- YRhAl₁₁ [#12]: r2SCAN Drude plasma frequency 5.47 eV, Fermi-surface rms average of v_F 6.98 ×10⁵ m/s, ρ_0 × λ 12.6 ×10⁻¹⁶ Ω m², ω_p,min 4.33 eV, highest plasma frequency ω_p in any direction 6.56 eV, electrical resistivity times electron mean free path (ρ·λ) for transport along the best axis 9.11 ×10⁻¹⁶ Ω m²
- Hf₃Ga [#63]: r2SCAN Drude plasma frequency 3.90 eV, Fermi-surface rms average of v_F 3.51 ×10⁵ m/s, ρ_0 × λ 12.1 ×10⁻¹⁶ Ω m², ω_p,min 2.44 eV, highest plasma frequency ω_p in any direction 5.42 eV, electrical resistivity times electron mean free path (ρ·λ) for transport along the best axis 6.82 ×10⁻¹⁶ Ω m²
- B2 CaHg: r2SCAN Drude plasma frequency 6.69 eV, Fermi-surface rms average of v_F 9.21 ×10⁵ m/s, ρ_0 × λ 10.6 ×10⁻¹⁶ Ω m²
- AgCu2Se2 [P-3m1]: r²SCAN+rVV10 Drude plasma frequency 3.33 eV, Fermi-surface rms average of v_F 4.17 ×10⁵ m/s, ρ_0 × λ 21.0 ×10⁻¹⁶ Ω m², ω_p,min 1.01 eV, highest plasma frequency ω_p in any direction 4.02 eV, electrical resistivity times electron mean free path (ρ·λ) for transport along the best axis 14.8 ×10⁻¹⁶ Ω m²
- Sr₂Au₃Sb [#69]: r2SCAN Drude plasma frequency 3.19 eV, Fermi-surface rms average of v_F 5.45 ×10⁵ m/s, ρ_0 × λ 32.1 ×10⁻¹⁶ Ω m², ω_p,min 0.89 eV, highest plasma frequency ω_p in any direction 3.93 eV, electrical resistivity times electron mean free path (ρ·λ) for transport along the best axis 19.8 ×10⁻¹⁶ Ω m²
- ZrTa₂Nb₃ [#123]: r2SCAN Drude plasma frequency 6.33 eV, Fermi-surface rms average of v_F 4.33 ×10⁵ m/s, ρ_0 × λ 5.73 ×10⁻¹⁶ Ω m², ω_p,min 4.84 eV, highest plasma frequency ω_p in any direction 6.96 eV, electrical resistivity times electron mean free path (ρ·λ) for transport along the best axis 4.77 ×10⁻¹⁶ Ω m²
- La3ZnIn2 [P-3m1]: r2SCAN Drude plasma frequency 2.63 eV, Fermi-surface rms average of v_F 2.92 ×10⁵ m/s, ρ_0 × λ 27.3 ×10⁻¹⁶ Ω m², ω_p,min 2.58 eV, highest plasma frequency ω_p in any direction 2.72 eV, electrical resistivity times electron mean free path (ρ·λ) for transport along the best axis 25.0 ×10⁻¹⁶ Ω m²
- TmPdIn [#189]: r2SCAN Drude plasma frequency 3.95 eV, Fermi-surface rms average of v_F 4.18 ×10⁵ m/s, ρ_0 × λ 15.8 ×10⁻¹⁶ Ω m², ω_p,min 3.06 eV, highest plasma frequency ω_p in any direction 5.31 eV, electrical resistivity times electron mean free path (ρ·λ) for transport along the best axis 9.33 ×10⁻¹⁶ Ω m²
- Ti3BBi [Cmcm]: r2SCAN Drude plasma frequency 3.31 eV, Fermi-surface rms average of v_F 3.19 ×10⁵ m/s, ρ_0 × λ 15.3 ×10⁻¹⁶ Ω m², ω_p,min 2.83 eV, highest plasma frequency ω_p in any direction 3.94 eV, electrical resistivity times electron mean free path (ρ·λ) for transport along the best axis 11.0 ×10⁻¹⁶ Ω m²
- V₂CrIr₉ [#123]: r2SCAN Drude plasma frequency 5.18 eV, Fermi-surface rms average of v_F 4.70 ×10⁵ m/s, ρ_0 × λ 9.95 ×10⁻¹⁶ Ω m², ω_p,min 4.94 eV, highest plasma frequency ω_p in any direction 5.30 eV, electrical resistivity times electron mean free path (ρ·λ) for transport along the best axis 9.60 ×10⁻¹⁶ Ω m²
- Ba3Pd2Sb3 [Cmcm]: r²SCAN+rVV10 Drude plasma frequency 2.85 eV, Fermi-surface rms average of v_F 4.82 ×10⁵ m/s, ρ_0 × λ 30.5 ×10⁻¹⁶ Ω m², ω_p,min 1.98 eV, highest plasma frequency ω_p in any direction 3.69 eV, electrical resistivity times electron mean free path (ρ·λ) for transport along the best axis 18.2 ×10⁻¹⁶ Ω m²
- Ti₅Au₆Al [#71]: r2SCAN Drude plasma frequency 2.91 eV, Fermi-surface rms average of v_F 3.16 ×10⁵ m/s, ρ_0 × λ 20.8 ×10⁻¹⁶ Ω m², ω_p,min 2.43 eV, highest plasma frequency ω_p in any direction 3.30 eV, electrical resistivity times electron mean free path (ρ·λ) for transport along the best axis 17.2 ×10⁻¹⁶ Ω m²
- Pd5AlSe [P4/mmm]: r2SCAN Drude plasma frequency 3.25 eV, Fermi-surface rms average of v_F 3.36 ×10⁵ m/s, ρ_0 × λ 17.9 ×10⁻¹⁶ Ω m², ω_p,min 3.22 eV, highest plasma frequency ω_p in any direction 3.31 eV, electrical resistivity times electron mean free path (ρ·λ) for transport along the best axis 17.6 ×10⁻¹⁶ Ω m²
- La₂RuIn [#38]: r2SCAN Drude plasma frequency 3.35 eV, Fermi-surface rms average of v_F 4.21 ×10⁵ m/s, ρ_0 × λ 19.2 ×10⁻¹⁶ Ω m², ω_p,min 2.44 eV, highest plasma frequency ω_p in any direction 3.74 eV, electrical resistivity times electron mean free path (ρ·λ) for transport along the best axis 15.2 ×10⁻¹⁶ Ω m²
- La₄Zn₃Sn [#166]: r2SCAN Drude plasma frequency 2.94 eV, Fermi-surface rms average of v_F 2.82 ×10⁵ m/s, ρ_0 × λ 19.5 ×10⁻¹⁶ Ω m², ω_p,min 2.47 eV, highest plasma frequency ω_p in any direction 3.15 eV, electrical resistivity times electron mean free path (ρ·λ) for transport along the best axis 17.4 ×10⁻¹⁶ Ω m²
- CaInTe₂ [#123]: r²SCAN+rVV10 Drude plasma frequency 4.28 eV, Fermi-surface rms average of v_F 8.82 ×10⁵ m/s, ρ_0 × λ 24.6 ×10⁻¹⁶ Ω m², ω_p,min 3.49 eV, highest plasma frequency ω_p in any direction 4.62 eV, electrical resistivity times electron mean free path (ρ·λ) for transport along the best axis 22.9 ×10⁻¹⁶ Ω m²
- Pd₄Cu₅Al [#2]: r2SCAN Drude plasma frequency 5.92 eV, Fermi-surface rms average of v_F 8.20 ×10⁵ m/s, ρ_0 × λ 11.9 ×10⁻¹⁶ Ω m², ω_p,min 5.18 eV, highest plasma frequency ω_p in any direction 6.91 eV, electrical resistivity times electron mean free path (ρ·λ) for transport along the best axis 8.95 ×10⁻¹⁶ Ω m²
- Y₄ZrSi₃ [#162]: r2SCAN Drude plasma frequency 2.08 eV, Fermi-surface rms average of v_F 2.80 ×10⁵ m/s, ρ_0 × λ 34.4 ×10⁻¹⁶ Ω m², ω_p,min 1.82 eV, highest plasma frequency ω_p in any direction 2.21 eV, electrical resistivity times electron mean free path (ρ·λ) for transport along the best axis 30.9 ×10⁻¹⁶ Ω m²
- Sr₂Rh₃PtGa₄ [#115]: r2SCAN Drude plasma frequency 3.77 eV, Fermi-surface rms average of v_F 5.22 ×10⁵ m/s, ρ_0 × λ 18.9 ×10⁻¹⁶ Ω m², ω_p,min 2.83 eV, highest plasma frequency ω_p in any direction 4.17 eV, electrical resistivity times electron mean free path (ρ·λ) for transport along the best axis 15.6 ×10⁻¹⁶ Ω m²
- Sc5Cu2Ga5 [C2/m]: r2SCAN Drude plasma frequency 3.10 eV, Fermi-surface rms average of v_F 4.02 ×10⁵ m/s, ρ_0 × λ 21.3 ×10⁻¹⁶ Ω m², ω_p,min 2.80 eV, highest plasma frequency ω_p in any direction 3.43 eV, electrical resistivity times electron mean free path (ρ·λ) for transport along the best axis 18.6 ×10⁻¹⁶ Ω m²
- Mg2Pt2Ga [C2/c]: r2SCAN Drude plasma frequency 3.97 eV, Fermi-surface rms average of v_F 6.94 ×10⁵ m/s, ρ_0 × λ 24.3 ×10⁻¹⁶ Ω m², ω_p,min 3.06 eV, highest plasma frequency ω_p in any direction 5.35 eV, electrical resistivity times electron mean free path (ρ·λ) for transport along the best axis 14.9 ×10⁻¹⁶ Ω m²
- Cu₂MnV₃(PO₄)₆ [#1]: r²SCAN+U Drude plasma frequency 0.50 eV, Fermi-surface rms average of v_F 0.60 ×10⁵ m/s, ρ_0 × λ 124 ×10⁻¹⁶ Ω m², ω_p,min 0.15 eV, highest plasma frequency ω_p in any direction 0.72 eV, electrical resistivity times electron mean free path (ρ·λ) for transport along the best axis 66.0 ×10⁻¹⁶ Ω m²
- La₂Ni₃PtGe₄ [#115]: r2SCAN Drude plasma frequency 4.27 eV, Fermi-surface rms average of v_F 4.89 ×10⁵ m/s, ρ_0 × λ 13.9 ×10⁻¹⁶ Ω m², ω_p,min 3.38 eV, highest plasma frequency ω_p in any direction 4.65 eV, electrical resistivity times electron mean free path (ρ·λ) for transport along the best axis 11.7 ×10⁻¹⁶ Ω m²
- Sc₁₂Fe₆Al [#204]: r2SCAN Drude plasma frequency 1.63 eV, Fermi-surface rms average of v_F 1.47 ×10⁵ m/s, ρ_0 × λ 29.2 ×10⁻¹⁶ Ω m², degree of transport spin polarisation 9 %
- Mg₃Pd₂Ga [#227]: r2SCAN Drude plasma frequency 4.73 eV, Fermi-surface rms average of v_F 6.95 ×10⁵ m/s, ρ_0 × λ 16.4 ×10⁻¹⁶ Ω m²
- Sc₂Ni₃Si [#194]: r2SCAN Drude plasma frequency 3.06 eV, Fermi-surface rms average of v_F 3.35 ×10⁵ m/s, ρ_0 × λ 19.4 ×10⁻¹⁶ Ω m², ω_p,min 2.41 eV, highest plasma frequency ω_p in any direction 4.05 eV, electrical resistivity times electron mean free path (ρ·λ) for transport along the best axis 13.3 ×10⁻¹⁶ Ω m²
- Y₂Fe [#12]: r2SCAN Drude plasma frequency 1.83 eV, Fermi-surface rms average of v_F 2.13 ×10⁵ m/s, ρ_0 × λ 35.0 ×10⁻¹⁶ Ω m², ω_p,min 1.47 eV, highest plasma frequency ω_p in any direction 2.00 eV, electrical resistivity times electron mean free path (ρ·λ) for transport along the best axis 27.7 ×10⁻¹⁶ Ω m²
- ZrCo₄Sn [#216]: r2SCAN Drude plasma frequency 2.02 eV, Fermi-surface rms average of v_F 1.40 ×10⁵ m/s, ρ_0 × λ 18.5 ×10⁻¹⁶ Ω m², degree of transport spin polarisation -64 %
- Ni₃Rh₂Cu [#70]: r2SCAN Drude plasma frequency 3.70 eV, Fermi-surface rms average of v_F 2.67 ×10⁵ m/s, ρ_0 × λ 12.5 ×10⁻¹⁶ Ω m², ω_p,min 3.37 eV, highest plasma frequency ω_p in any direction 3.89 eV, electrical resistivity times electron mean free path (ρ·λ) for transport along the best axis 11.7 ×10⁻¹⁶ Ω m²
- half-Heusler LiInSn: r2SCAN Drude plasma frequency 1.21 eV, Fermi-surface rms average of v_F 5.75 ×10⁵ m/s, ρ_0 × λ 201 ×10⁻¹⁶ Ω m²
- SrNi₆As₂ [#123]: r2SCAN Drude plasma frequency 3.27 eV, Fermi-surface rms average of v_F 2.93 ×10⁵ m/s, ρ_0 × λ 15.5 ×10⁻¹⁶ Ω m², ω_p,min 2.71 eV, highest plasma frequency ω_p in any direction 3.52 eV, electrical resistivity times electron mean free path (ρ·λ) for transport along the best axis 13.1 ×10⁻¹⁶ Ω m²
- TiGeSe [#129]: r2SCAN Drude plasma frequency 2.06 eV, Fermi-surface rms average of v_F 3.54 ×10⁵ m/s, ρ_0 × λ 45.5 ×10⁻¹⁶ Ω m², ω_p,min 0.83 eV, highest plasma frequency ω_p in any direction 2.46 eV, electrical resistivity times electron mean free path (ρ·λ) for transport along the best axis 33.0 ×10⁻¹⁶ Ω m²